Task: estimate the RPBE result for a boron atom occupying a silicon lattice site in cobalt disilicide (CoSi2) [Fm-3m] (remark: not checked against measurements).
Answer: E_f − E_f,min for B sites, Co-rich limit bounded by zero native defect formation energy 0.51 eV, E_f − E_f,min for B sites, Si-rich limit bounded by zero native defect formation energy 1.87 eV and formation energy relative to the most stable B site, at the midpoint of the chemical potential range 1.19 eV